First-principles data

With r2SCAN+U, we obtain for rhombohedral K2LiNi3O8 (space group R-3m, rhombohedral) a maximum atomic magnetic moment μ_max of 0.16 Bohr magnetons, a saturation magnetization of 0.07 T, an abs((N_↑ − N_↓)/(N_↑ + N_↓)) at EF of 100 % and an energy of the lowest non-ferromagnetic order relative to the ferromagnetic state of 16 meV per magnetic atom.
Calculations on CoAlSi (space group P4mm) with r2SCAN yield a maximum atomic magnetic moment μ_max of 0.59 Bohr magnetons, a saturation magnetization of 0.00 T, an abs((N_↑ − N_↓)/(N_↑ + N_↓)) at EF of 0.0 % and an energy of the lowest non-ferromagnetic order relative to the ferromagnetic state of -1 meV per magnetic atom.
As measured, CrCl3 (hexagonal) has an ordered moment of 2.7 μB (for Cr, neutron diffraction). As measured, CrCl3 (phase not stated) has a saturation magnetisation of 0.388 T. Calculations on rhombohedral chromium trichloride (CrCl3) (space group R-3, rhombohedral) with PBE yield a maximum atomic magnetic moment μ_max of 2.66 Bohr magnetons, a saturation magnetization of 0.33 T and an energy of the lowest non-ferromagnetic order relative to the ferromagnetic state of 0.0 meV per magnetic atom.
Calculations on monoclinic Al2Mn2O7 (space group C2/m, monoclinic) with r2SCAN+U (remark: the magnetic order is undecided) yield a maximum atomic magnetic moment μ_max of 2.66 Bohr magnetons, a saturation magnetization of 0.63 T and an energy of the lowest non-ferromagnetic order relative to the ferromagnetic state of 0.0 meV per magnetic atom.
Calculations on orthorhombic CdMn2O3 (space group Cmc2_1, orthorhombic) with r2SCAN+U yield a maximum atomic magnetic moment μ_max of 4.01 Bohr magnetons, a saturation magnetization of 0.00 T and an energy of the lowest non-ferromagnetic order relative to the ferromagnetic state of -75 meV per magnetic atom.
Calculations on K5Fe2P4 (space group I222) with r2SCAN (remark: the magnetic order is undecided) yield a maximum atomic magnetic moment μ_max of 2.96 Bohr magnetons, a saturation magnetization of 0.00 T, an abs((N_↑ − N_↓)/(N_↑ + N_↓)) at EF of 0.0 % and an energy of the lowest non-ferromagnetic order relative to the ferromagnetic state of -223 meV per magnetic atom.
With r2SCAN+U+rVV10, we obtain for trigonal F2O4V5 (space group P-3m1, trigonal) (remark: the magnetic order is undecided) a maximum atomic magnetic moment μ_max of 2.19 Bohr magnetons and a saturation magnetization of 0.00 T.
With PBE, we obtain for orthorhombic BC3Ce (space group Amm2, orthorhombic) a maximum atomic magnetic moment μ_max of 0.37 Bohr magnetons, a saturation magnetization of 0.10 T, an abs((N_↑ − N_↓)/(N_↑ + N_↓)) at EF of 52 % and an energy of the lowest non-ferromagnetic order relative to the ferromagnetic state of 2 meV per magnetic atom.
With r2SCAN, we obtain for trigonal CrO6Se2 (space group P-3, trigonal) a maximum atomic magnetic moment μ_max of 1.70 Bohr magnetons, a saturation magnetization of 0.00 T and an energy of the lowest non-ferromagnetic order relative to the ferromagnetic state of -1 meV per magnetic atom.
With r2SCAN+U, we obtain for tetragonal MnO3V (space group I4_1/amd, tetragonal) a maximum atomic magnetic moment μ_max of 4.01 Bohr magnetons, a saturation magnetization of 0.94 T and an energy of the lowest non-ferromagnetic order relative to the ferromagnetic state of 6.6 meV per magnetic atom.
With r2SCAN, we obtain for CoTcO3 (space group R-3) a maximum atomic magnetic moment μ_max of 2.44 Bohr magnetons, a saturation magnetization of 0.00 T and an energy of the lowest non-ferromagnetic order relative to the ferromagnetic state of -196 meV per magnetic atom.
Calculations on orthorhombic F7LiOV2 (space group Imm2, orthorhombic) with r2SCAN+U (remark: the magnetic order is undecided) yield a maximum atomic magnetic moment μ_max of 0.78 Bohr magnetons, a saturation magnetization of 0.18 T and an energy of the lowest non-ferromagnetic order relative to the ferromagnetic state of 0.0 meV per magnetic atom.